First-principles data

r2SCAN predicts that the C–F complex (C_Si–F_O) in α-quartz silica in P3221 (lowest formation energy configuration for each q) (remark: depends on the cell's size; its two charges lie on unlike sites or axes; not checked against measurements) has a pressure coefficient of the transition level's height above the valence band (0/-1) of -164 meV/GPa and a pressure coefficient of the transition level's depth below the conduction band (0/-1) of 257 meV/GPa.

DD-r2SCAN predicts that the vacancy–vacancy complex (v_La–v_O) in rhombohedral lanthanum aluminate (lowest formation energy configuration for each q) (remark: rough, as the host's stress is far from linear; depends on the cell's size; not checked against measurements) has a pressure coefficient of the transition level's height above the valence band (+1/0) of -17 meV/GPa and a pressure coefficient of the transition level's depth below the conduction band (+1/0) of 8 meV/GPa.

HSE06 gives the B–vacancy complex (B_Mg–v_O) in rock salt magnesium oxide (lowest formation energy configuration for each q) (remark: an unsure charge correction; not checked against measurements) a pressure coefficient of the transition level's height above the valence band (+3/+2) of -27 meV/GPa and a pressure coefficient of the transition level's depth below the conduction band (+3/+2) of 92 meV/GPa.

HSE06 predicts that the C–Mg complex (C_O–Mg_Hf) in hafnium oxide in Pca21 (lowest formation energy configuration for each q) (remark: an unsure charge correction; its two charges lie on unlike sites or axes; not checked against measurements) has a pressure coefficient of the transition level's height above the valence band (+4/+2) of -8 meV/GPa and a pressure coefficient of the transition level's depth below the conduction band (+4/+2) of 17 meV/GPa.

HSE06 gives the Si–vacancy complex (Si_Ga–v_O) in IGZO in P2/m (ordered cation sublattice, most stable configuration taken separately for each charge state) (remark: the pair may not be bound; an unsure charge correction; its two charges lie on unlike sites or axes; not checked against measurements) a pressure coefficient of the transition level's height above the valence band (+3/+1) of -51 meV/GPa and a pressure coefficient of the transition level's depth below the conduction band (+3/+1) of 74 meV/GPa.

HSE06 predicts that a missing Ge atom in quartz-type germanium dioxide (lowest formation energy configuration for each q) (remark: depends on the cell's size; not checked against measurements) has a pressure coefficient of the transition level's height above the valence band (0/-2) of -88 meV/GPa and a pressure coefficient of the transition level's depth below the conduction band (0/-2) of 144 meV/GPa.

HSE06 predicts that the O–P complex (O_P–P_In) in zinc blende indium phosphide (lowest formation energy configuration for each q) (remark: an unsure charge correction) has a pressure coefficient of the transition level's height above the valence band (+3/+1) of -95 meV/GPa and a pressure coefficient of the transition level's depth below the conduction band (+3/+1) of 184 meV/GPa.